At the r2SCAN on r2SCAN+rVV10 geometries level, an unsupported (101) nanosheet comprising 6 cationic layers of t-Hf0.5Zr0.5O2 (P42/nmc) (indexed on a 3.6 × 3.6 × 5.2 Å cell, Hf and Zr in alternate planes, bare, doped with 2 N for O and 1 O vacancy per 45 Å² cell, dopants in the second cation layer) (remark: not checked against measurements; the doped film is only metastable) shows a dissolution energy of N from NH3 with formation of H2O of 2.334 eV per N and an E_vac offset change vs. undoped film (dopant-side face − far face) of -1.02 eV.

At the r2SCAN + a Boltzmann size-effect model level, η2-CuAl (monocrystalline with (100) top facet, current flow along [010], zero surface specularity) (remark: not checked against measurements; its bulk resistivity comes from a calculation that missed its lab check) shows a ρ_film (5 nm, 295 K) of 15.1 μΩ-cm, a ρ_film (10 nm, 295 K) of 9.79 μΩ-cm and a ρ_film (20 nm, 295 K) of 6.88 μΩ-cm.

According to r2SCAN+rVV10, monoclinic (P21/c) ZrO2 with Nb on 6.25% of the cation sites and N on 3.12% of the anion sites (stress-free, one quasi-random Zr30Nb2O62N2 cell) has an effective coordination of N atoms of 3.4 and an average bond length of N of 2.113 Å.

At the HSE06-D3(BJ)//r2SCAN+rVV10 level, the reaction Mo(PhEt)2 → Mo(PhEt)* + PhEt (Mo(PhEt)2 = bis(ethylbenzene)molybdenum) at a full inhibitor layer of acetylacetone (enol) (bound by Hacac + NH2* → C5H7O2* + NH3; 3.4 per nm²), less one molecule per cell, on amorphous Si3N4 with 4.3 NH2 and 4.3 NH per 100 Å² of surface (supercell area of 1.16 nm²) (remark: not checked against measurements; from a constrained structure, not a true saddle; its edge-sharing tetrahedra may be unusually reactive; one patch of a glass that a learned potential made; the slab has a lower form; the true top may be higher) shows a transition-state energy referenced to the reactants at infinite separation of 2.68 eV and a transition-state destabilization by the inhibitor (positive if raised), inhibited minus uninhibited surface at their respective best sites of 1.98 eV.

According to RPBE//r2SCAN+rVV10, bare Mo(100) following nitrogen adsorption, 10.1 × 10¹⁴ cm⁻² N added (cell area 0.79 nm²) (remark: a rebuilt layer, which a real surface needn't reach; r2SCAN+rVV10 missed its lab check on level shifts; r2SCAN+rVV10's magnetism here may be an artefact) has a vacuum level relative to the Fermi level of 3.46 eV and a work-function difference, modified minus unmodified surface of -0.44 eV.

At the HSE06 ΔSCF on r2SCAN+rVV10 geometries level, a surface Hf atom (bonded to 6 O, and to F of the adsorbate; 0.8 Å below the adsorbate-free surface's top heavy atom) beside reacted ClF3 (split into ClF (on O) and 2 × F (on Hf)) on bare monoclinic HfO2(-111) (coverage 0.76 per nm²) (remark: its lab check passed, but had no case like this; other products may be lower; less sure for a transition metal in a compound) shows a Hf 4f7/2 chemical shift referenced to the substrate's own Hf 4f7/2 line of -0.03 eV.

According to r2SCAN+rVV10, AlMe2(OiPr) adsorbed on bare AlN(10-10) (undissociated, 0.59 molecules/nm²) (remark: not checked against measurements; counts from the monomer, though the vapour can be largely dimers; at best metastable, as a reacted form is lower in r2SCAN+rVV10) has an adsorption energy, negative when adsorption is favourable of -4.09 eV.

At the r2SCAN meta-GGA level, an O2 molecule at an interstitial site in amorphous InGaZnO with an In:Ga:Zn ratio of 1:4:1 (site adjoining a void, optimized at q = 0 to O2 of spin multiplicity 3, one O with no M–O bond, the other with a 2.62 Å bond to In, εF at the CBM, chemical potential set by O2 gas) (remark: a learned potential made the glass; not checked against measurements, and a related check on crystals missed; without dispersion; one site in one model) shows an E_form, charge state -1 of 0.18 eV and an E_form, charge state -2 of -0.47 eV.

At the ωB97M-V//PBE0-D3(BJ) level, the gas-phase reaction Si(nPr)Cl3 + NH3 → SiCl3(NH2) + C3H8 shows a reaction enthalpy at 298 K of -51.2 kJ/mol, a Gibbs free energy of reaction at 298 K and 1 bar of -58 kJ/mol, a Gibbs free energy of reaction at 500 K and 1 bar of -64 kJ/mol and a Gibbs free energy of reaction at 700 K and 1 bar of -71 kJ/mol.

According to PBEsol at r2SCAN's lattice, the point defect C_Al in alpha-Al2O3 (C1 defect of charge +3, with weakly broken C3 symmetry) has a mean separation of the defect's carbon atom from 3 neighbouring oxygen atoms of 1.301 Å.

At the PBE0-D4//rev-vdW-DF2 level, the sublimation 1/2 Ga2(C5H10N)2H4(s) → GaC5H12N(g) (C5H10N has SMILES C1CC[N-]CC1) (molecular solid, space group: P21/c, formula units per primitive cell: 2) (remark: the same calculation in rev-vdW-DF2 missed its lab check on differences between like compounds) shows a ΔE_sub (static, no vibrations) of 152.4 kJ/mol and a sublimation enthalpy ΔH_sub at 298 K of 146.5 kJ/mol.

According to HSE06 on r2SCAN geometries, an H atom (neighbours In at 1.85 Å (which has 4 O), Zn at 1.87 Å (4 O), In at 2.34 Å (3 O); nearest O at 2.42 and 2.47 Å) at an O vacancy holding one H (charge -1; as H on metal; the missing O was bonded to 3 In and 1 Zn; nearest metals In at 1.7 Å, In at 2.0 Å, In at 2.3 Å, In at 3.5 Å and In at 3.9 Å) in amorphous phase of In-Ga-Zn-O with 10:1:1 cation stoichiometry (remark: such values missed their lab check, which had only other elements; a learned potential made the glass; it may ionize in a larger cell; metals trap two of the electrons, and in HSE06 such forms are almost never as stable as charge +1) has a ²H quadrupolar coupling constant (C_Q) of -0.038 MHz and an EFG asymmetry parameter η of 0.81.

According to DFT (PBEsol), the Si adatom on Si-terminated A15 Mo3Si(210) (ideal cut, lowest-energy termination) (remark: the same calculation in r2SCAN missed its lab check on pure metals' adatoms; this ideal face wouldn't be stable in equilibrium) has an Em (∥ [001]) of 1.84 eV and an Em (⊥ [001]) of 3.11 eV.

According to B3LYP-D4/C-PCM, the third transition state in the aqueous cleavage of the Si-O bond of Si(OSiH3)2(OH)-OSiH3 (a cluster model of SiO2) by water (3 further explicit waters, in pure water, associative path; at this point: H transfer) has a silicon–oxygen separation along the bond to the leaving group of 1.854 Å and an absolute value of the imaginary frequency of 549 cm-1.

At the RPBE level, a Si dangling bond (backed by one Ge, one O and one Si) near the interface of SiO2 on Si0.5Ge0.5(001) strained to Si (0.7 Å into the Si0.5Ge0.5 from interface 2, total charge 0, reaction: Si-H → bare Si + H in a nearby bond) (remark: one path at one site in one model; the same calculation in HSE06 missed its lab check) shows an activation energy of the forward reaction of 2.65 eV, a back-reaction barrier, Eb,rev of 0.68 eV and a total-energy change from initial to final state of 1.97 eV.

According to r2SCAN meta-GGA, the point defect Cu_i in Ge (defect charge +1, lattice constants taken from experiment) has an avg. Bader charge (4 Ge sites, 2.5 Å from defect center) of -0.07 e, an avg. Bader charge (2 Ge sites, 2.8 Å from defect center) of -0.03 e, an avg. Bader charge (4 Ge sites, 2.9 Å from defect center) of -0.03 e and an avg. Bader charge (5 Ge sites, 4.7 Å from defect center) of 0.01 e.

According to CCSD(T)//ωB97X-D3(BJ), the gas-phase dissociative electron attachment e⁻ + GaMe2(NHMe) → GaMe2⁻ + NHMe (remark: not checked against measurements) has a thermodynamic threshold (T = 0 K) of 2.74 eV.

According to r2SCAN meta-GGA, the fcc Ir(111)/Ta-terminated NaCl-type TaN(111) (11 atomic layers)/fcc Ir(111) stack (bottom-to-top order, 4:3:4 commensurate interface supercell (surface cells per layer), max. strain 0.7%, layer-to-layer twist of close-packed rows 30°, then 30°, top electrode twinned with respect to the bottom one) (remark: an idealized interface) has a TaN/upper Ir interfacial interlayer spacing of 2.22 Å, a shortest N–Ir interatomic distance at the upper Ir/TaN interface of 3.57 Å and a shortest Ta–Ir interatomic distance at the upper Ir/TaN interface of 2.47 Å.

According to HSE06 on r2SCAN geometries, a Zn atom (bonded to 4 O; 3.95 Å from the defect) at an O vacancy (charge 0; the missing O was bonded to 3 In and 1 Zn; nearest metals In at 1.2 Å, Zn at 2.1 Å, In at 2.3 Å, In at 3.1 Å and In at 3.2 Å) in In-Zn-O in the amorphous phase (In:Zn at. ratio 1:2) (remark: such values missed their lab check; a learned potential made the glass; the structure isn't a minimum in HSE06) has a ⁶⁷Zn C_Q of 18.5 MHz.

According to r2SCAN + Landauer transport, Cl substituting for Ru at the Σ9 (221)[1-10] symmetric tilt grain boundary in CsCl-type RuAl (1.25 solute atoms per nm²) (remark: this method missed its lab check on pure metals' clean boundaries; may not be converged) has a ΔγGB (specific resistance change from the clean GB) of 0.322 fΩ m², a RA product of 1.17 fΩ m², an average probability of electron reflection of 61.8 % and an area-normalised Landauer conductance, G/A of 0.5267 ×10¹⁵ S/m².

At the ωB97M-V//ωB97X-D3(BJ) level, gaseous NbFCl2⁻ (anion of: dichlorofluoroniobium) shows a GS spin multiplicity of 4.

At the RPBE level, the twin boundary on (131) in the C54 phase of TiSi2 (conventional cell with a the shortest and c the longest edge) (remark: not checked against measurements) shows a work of separation of 2.66 J m⁻².

According to HSE06 on r2SCAN+rVV10 geometries, a free-standing (112) film of 8 cation layers cut from tetragonal (P42/nmc) ZrO2 (indexed on a 3.6 × 3.6 × 5.2 Å cell, with 1 × (O added as a peroxide) on each face per 37 Å² cell) (remark: not checked against measurements) has a surface energy per unit area (mean of both faces, relative to the crystal and free O2 at 0 K) of 1.4 J m⁻², a ΔE vs. bulk m-phase (P21/c) and free O2 at 0 K of 509.5 meV per cation, a parent-crystal ΔE vs. bulk monoclinic (P21/c) of 95.3 meV per cation, an energy change on O2 uptake by the bare film to form peroxide, per oxygen atom added (negative if favored) of -0.386 eV, a size of the vacuum-level shift from one face to the other of 0.00 eV and a ΔIP vs. bare film (bulk VBM reference, mean of both surfaces) of 1.27 eV.

At the LAK level, KHg2 (space group Imma, #74) (crystal structure from r²SCAN, cell edges a, b, c in order of increasing length) shows an average carrier speed at the Fermi level of 6.86 ×10⁵ m/s.

At the optB88-vdW//rev-vdW-DF2 level, the reaction Al(C2H5)I2* → Al(C2H5)I* + I* on Al-terminated Al3Ta(110) (remark: this method puts whole depositions too far uphill) shows a reaction energy at infinite separation of the adsorbed species of 0.27 eV.

At the ωB97M-V/SMD//B3LYP-D4 with no outer waters level, [RuOF4(OH)]- (solvent: water) (singlet state, octahedral geometry) shows an ε_HOMO of -11.048 eV, a LUMO energy (may be a diffuse state) of -2.791 eV, a continuum solvation energy of -246.3 kJ/mol and a dipole moment relative to the centre of mass of 6.36 D.

According to r2SCAN meta-GGA, Au on Ga's site in wurtzite GaN (space group P63mc) (net spin 2 μB at charge 0 and 1 μB at charge -1) (remark: from an extrapolated curve; such barriers missed their lab check, and real ones can be far lower) has an Eb,n (classical, CC diagram, q = 0 before capture) of 0.46 eV and a classical hole capture barrier at charge -1 from the configuration coordinate diagram of 0.40 eV.

According to r2SCAN-D4//ωB97X-D3(BJ), the gas-phase dissociative ionization e⁻ + GeClI2 → GeClI + I⁺ + 2 e⁻ (remark: not checked against measurements) has a thermodynamic threshold (T = 0 K) of 11.51 eV.

At the RPBE//rev-vdW-DF2 level, adsorbed SiCH3 on Ni/Si-terminated NiSi(111) (remark: the same calculation in rev-vdW-DF2 missed its lab check) shows a formation energy referenced to gas-phase CH4, SiH4 and H2 of -0.39 eV.

At the PBE0-D3(BJ)//ωB97X-D3(BJ) level, gaseous Rh(OAc)3 (name: tris(acetato)rhodium) (remark: not checked against measurements) shows a vertical ionization energy of 8.73 eV, a first adiabatic ionization energy of 8.55 eV, an E(neutral) − E(anion) with both at the neutral equilibrium geometry of 0.25 eV, an adiabatic electron affinity (AEA) of 1.88 eV and a VDE of the anion of 3.56 eV.

At the HSE06 on r2SCAN geometries level, Si3Ge:In (P-4m2, [In] = 7.5×10²⁰ cm⁻³, 6.25% of Ge sites) (chemically ordered alloy, periodic neutral impurities, r2SCAN lattice of the undoped host, spin-orbit coupling neglected) (remark: not checked against measurements) shows a Fermi-surface band velocity as a fraction of the undoped band's, corrected for folding by the dopant superlattice of 0.99, an unfolded spectral weight at the Fermi wave vector kF of 78 %, an In contribution to the band at the Fermi level of 8.0 % and a site-projected band weight at the Fermi surface (replaced atom, before doping) of 2.1 %.

According to HSE06 on r2SCAN+rVV10 geometries, Si(Zr) substitutional point defect at the 180° domain wall with (100) wall plane in FE orthorhombic Pca2_1 ZrO2 (with the tetragonal pattern reversed and the polar layers in register, charge 0, defect at (0, 0, 0) of the non-polar parent's cell, one defect per 51 Å² of wall) (remark: not checked against measurements; the defect partly reverses its neighbours; the two domains differ here, though by symmetry they shouldn't) has an absolute domain-to-domain energy difference of the defect of 0.030 eV.